Calculated properties

At the HSE level, Al4N3P (space group P-43m) (+1.5% biaxial strain in the (001) plane) shows a calculated band gap E_g of 0.52 eV.
At the GW (G0W0@r²SCAN) level, Mg2Zn4S5Se (space group P3m1) shows a calculated min. direct gap of 3.221 eV.
According to HSE, Hg4SSe3 (space group Pm) has a formation energy per atom of -0.28 eV atom⁻¹.
At the GGA-PBEsol level, Ni4N (space group Pm-3m) (-2.4% biaxial strain in the (001) plane) shows an average DOS within approximately ±0.2 eV of the Fermi level of 1.585 states/eV per atom, a spin polarisation of the electronic states near the Fermi level of -39.53 %, a maximum local spin moment of 0.624 Bohr magnetons, an E_strain of 17.37 meV/atom and a direction-averaged in-plane stress σ_ip (positive for tension) of -12.42 GPa.
According to rVV10, Mo3HfS7Te (space group P3m1) has a lowest optical phonon frequency at Γ (imaginary shown as negative) of 15.49 cm⁻¹.
According to GW (G0W0@r²SCAN), Cu2SiS2Te (space group Imm2) has a calculated band gap E_g of 1.18 eV.
According to r²SCAN+SOC, Zr4TiIn (space group P4/mmm) has a mean atomic volume of 22.0 Å3/atom.
According to GGA-PBEsol, ordered In0.2Ga0.8P0.6As0.4 (space group I-4m2) has a reciprocal of the direction-averaged inverse hole effective mass of 0.142 m₀, a G_H of 43.03 GPa, a Hill-averaged Young's modulus of 108.3 GPa, a C11 of 140.6 GPa and a C12 of 27.87 GPa.
At the r²SCAN level, Sr2AuSb (space group P4/mmm) (remark: doubtful) shows a free-carrier plasma energy in the ab plane of 1.872 eV.
At the PET-OMAD-S (machine-learned potential) level, Al2Se5 (space group I4/m) shows an incompressibility of 25 GPa.
According to GGA-PBEsol, TaZrC2 (space group Pmmn) (on the lattice of TaNbC2) has an average DOS within approximately ±0.2 eV of the Fermi level of 0.263 states/eV per atom.
According to HSE, ordered Au2AgZn0.5Cd0.5 (space group I4/mmm) (+3% uniaxial strain along [110]) has a mean atomic volume of 17.6 Å3/atom.
At the HSE level, PbCd3Zn2Se6 (space group Cm) (remark: doubtful) shows a reciprocal of the direction-averaged inverse hole effective mass of 1.147 m₀.
At the GGA-PBEsol level, Zn4TaPN6 (space group Cm) (remark: without LO-TO splitting) shows a highest-frequency Γ mode without LO–TO splitting of 893 cm⁻¹.
At the HSE level, Pb2Sn2ZnTe5 (space group P3m1) shows a mean atomic volume of 33.3 Å3/atom.
At the LAK level, Hf3Zn2In (space group P4/mmm) shows a formation energy per atom of -0.13 eV atom⁻¹.
At the r²SCAN+D3(BJ)-ATM level, CsSrH2F (space group P4/mmm) shows a lowest optical phonon frequency at Γ (imaginary shown as negative) of 47.28 cm⁻¹, a mean high-frequency relative permittivity of 2.760, an isotropically averaged refractive index n(λ → ∞) of 1.661 and a birefringence Δn (n_e − n_o) of -0.011.
At the r²SCAN level, CaZn4Se5 (space group I-4m2) shows an average electron effective mass of 0.16 m₀.
At the GGA-PBEsol level, body-centered tetragonal In (-1% uniaxial strain along [001]) (remark: doubtful: the k-mesh, or the interpolation on it, may be too coarse) shows an E_strain of 0.486 meV/atom and an axial stress under uniaxial loading (tensile positive) of -0.508 GPa.
At the HISS level, MnAu4 (space group C2/m) (remark: not the ground state) shows a calculated band gap E_g of 0.00 eV.
According to SevenNet-0 (machine-learned potential), TaAgPtPd (space group I-4m2) has a lowest optical phonon frequency at Γ (imaginary shown as negative) of 92.72 cm⁻¹.
At the HISS level, BaPbWO6 (space group P312) (at 6 GPa) shows a calculated band gap E_g of 3.34 eV.
According to SCAN+rVV10, LaAgCuIn3 (space group P-6m2) has an average DOS within approximately ±0.2 eV of the Fermi level of 0.314 states/eV per atom.
At the PET-MAD-S 1.6 (machine-learned potential) level, LaPdSi (space group P-6m2) (-1.2% uniaxial strain along [1-100]) shows a lowest optical phonon frequency at Γ (imaginary shown as negative) of 100.1 cm⁻¹.
According to GGA-PBEsol, CaAgI5Br (space group P1) has an incompressibility of 17 GPa.
According to GGA-PBEsol, V3MoSi2 (space group Cmmm) has an incompressibility of 210 GPa.
According to GGA-PBEsol, Ba2IrNiO6 (space group Fm-3m) (+3% biaxial strain in the (001) plane) (remark: without LO-TO splitting) has a highest-frequency Γ mode without LO–TO splitting of 685 cm⁻¹.
At the HSE level, MgAg2SiTe4 (space group I-4) shows a C13 of 35.30 GPa, a C33 of 53.24 GPa, a C44 of 19.80 GPa, a polycrystalline Poisson's ratio ν (Hill average) of 0.340, an isotropic aggregate V_P of 3.429 km s⁻¹ and a polycrystalline transverse sound velocity of 1.687 km s⁻¹.
At the vdW-DF2 level, PbV2O6 (space group C2/m) shows a mean atomic volume of 16.3 Å3/atom.
At the r²SCAN level, LaScIr (space group P4/nmm) shows a ρλ along the c-axis of 8.144 10⁻¹⁶ Ω m².
At the r²SCANh level, Hf3PbO8 (space group P-43m) shows a calculated band gap E_g of 3.68 eV.
At the r²SCAN level, LaAuCu2 (space group R3m) shows a formation energy per atom of -0.37 eV atom⁻¹.